{"formula": "rhombohedral SnGe3", "sg": "R3m", "xc": "PBE", "DOS within ~0.2 eV of E_F [states/eV per atom]": 0.061}
{"formula": "alpha-Ti (10-10)", "sg": "P63/mmc", "case": "10.2 Å slab", "xc": "PBE", "DOS within ~0.2 eV of E_F [states/eV per atom]": 1.689}
{"formula": "tetragonal CaPd2Ge2", "sg": "I4/mmm", "xc": "optB88-vdW", "DOS within ~0.2 eV of E_F [states/eV per atom]": 0.541}
{"formula": "rhombohedral PdAu (11-20)", "sg": "R-3m", "case": "9.9 Å slab", "xc": "PBE", "remark": "doubtful", "DOS within ~0.2 eV of E_F [states/eV per atom]": 0.793}
{"formula": "rhombohedral ScVC2", "sg": "R-3m", "xc": "PBE", "DOS within ~0.2 eV of E_F [states/eV per atom]": 0.220}
{"formula": "cubic Li2AuGa", "sg": "F-43m", "xc": "r2SCAN", "DOS within ~0.2 eV of E_F [states/eV per atom]": 0.281, "⟨v_F⟩ [10⁵ m/s]": 10.88}
{"formula": "cubic VN (110)", "sg": "F-43m", "case": "4.6 Å slab", "xc": "LDA", "DOS within ~0.2 eV of E_F [states/eV per atom]": 0.937}
{"formula": "AlWRu", "sg": "P3m1", "case": "(11-20) surface, 4.2 Å film", "xc": "PBE", "DOS within ~0.2 eV of E_F [states/eV per atom]": 0.987}
{"formula": "tetragonal NbNiAl2", "sg": "I-4m2", "xc": "r2SCAN", "DOS within ~0.2 eV of E_F [states/eV per atom]": 0.813, "⟨v_F⟩ [10⁵ m/s]": 3.075}
{"formula": "monoclinic ZrSnS2Se2", "sg": "P2/m", "xc": "rVV10", "DOS within ~0.2 eV of E_F [states/eV per atom]": 0.204}
{"formula": "trigonal Cu2Sb2Se5", "sg": "P-3m1", "xc": "PBE+D3(BJ)", "DOS within ~0.2 eV of E_F [states/eV per atom]": 0.617}
{"formula": "tetragonal MgSc2Ga2 (100)", "sg": "P4/mbm", "case": "7.2 Å slab", "xc": "PBEsol", "remark": "doubtful", "DOS within ~0.2 eV of E_F [states/eV per atom]": 0.986}